First-principles data

| Crystal | Symmetry | Case | Method | Result |
|---|---|---|---|---|
| Mg2Cd4SeTe5 | P3m1 | As substituting for Te (site 1 of 5), 1 in 15 | r²SCAN | unit-cell edge length a 4.534 Å; unit cell dimension c 22.32 Å; average distance from the dopant site to its 4 nearest neighbors 2.576 Å; ΔV/V (per-atom volumes) -1.349 % |
| Ag2Cu7 | P-31m | - | r²SCAN | unit-cell edge length a 4.581 Å; unit cell dimension c 6.365 Å; theoretical density 9.481 g/cm^3; average nearest-neighbor distance ⟨d_NN⟩ 2.540 Å; shortest nearest-neighbor distance 2.487 Å |
| VMo | Fd-3m | - | r²SCAN | unit-cell edge length a 6.128 Å |
| ScPS4 (scandium thiophosphate) | - | scandium-site lead in a sheet, sublattice concentration 1/6 | HSE | unit-cell edge length a 6.300 Å; b 6.577 Å; thickness between the outermost atoms 5.087 Å; average distance from the dopant site to its 7 nearest neighbors 2.878 Å; areal strain based on area per atom 1.775 % |
| Pd2Te3 | R-3m, #166 | - | r²SCAN | unit-cell edge length a 4.013 Å; unit cell dimension c 25.33 Å |
| Zr4ZnInC2 | Amm2, #38 | - | r²SCAN | unit-cell edge length a 14.73 Å; b 3.338 Å; unit cell dimension c 5.784 Å; theoretical density 6.647 g/cm^3; average nearest-neighbor distance ⟨d_NN⟩ 2.498 Å; mean bond length at the In site for 12-fold coordination 3.260 Å |
| HfZrPtS6 | P3m1, #156 | - | r2SCAN+D3(BJ) | unit-cell edge length a 3.608 Å; unit cell dimension c 16.91 Å |
| Ag2CdSiS2Se2 | Fmm2, #42 | sulfur-site iodine, sublattice concentration 1/8 | r²SCAN | unit-cell edge length a 8.146 Å; b 8.313 Å; unit cell dimension c 11.73 Å; mean separation between the doped site and its nearest neighbour (NN) 2.675 Å; ΔV/V (per-atom volumes) 3.659 % |